[RPBE on r2SCAN+rVV10 geometries] Ti adatom on free-standing single-layer 1H-MoS2 under 6% biaxial tensile strain, with one S vacancy in the top face and one in the bottom face as close as possible (remark: the same calculation in r2SCAN+rVV10 missed its lab check; the saddle is unconfirmed): saddle-point energy for permeation relative to the free atom = -3.81 eV, energy relative to an adatom on the pristine sheet at the transition state for passing through = -1.13 eV
[rev-vdW-DF2//r2SCAN+rVV10] C2H4 on AlN(0001) terminated by a 3:1 mix of NH2 and NH3 on the top Al atoms, coverage 1.00 per nm², intact (remark: not checked against measurements; the slab has an unscreened polarization field): adsorption energy, negative when adsorption is favourable = -0.20 eV
[r2SCAN+rVV10] TiO2 (anatase, 8 f.u.) with Dy on 1 of the Ti sites and 1 H in interstitial positions, lowest arrangement found, stress-free, space group P1, the ideal anatase cell's axes a ≤ b (remark: not checked against measurements; the cell is polar, so this may be a frozen ferroelectric's response; includes local shifts around the defects): ionic polarisation (point-charge model, formal valences) = 5.7 μC/cm²
[scalar-relativistic Hartree-Fock] an isolated pair of neutral Co and Cs atoms, lowest electronic state found, relative to the separate atoms (remark: not checked against measurements): pair potential V(r) at r = 1.3 Å = 46.37 eV, pair potential V(r) at r = 1.4 Å = 32.37 eV, pair potential V(r) at r = 1.5 Å = 22.76 eV, pair potential V(r) at r = 1.6 Å = 16.54 eV, pair potential V(r) at r = 1.8 Å = 9.620 eV, pair potential V(r) at r = 2 Å = 6.003 eV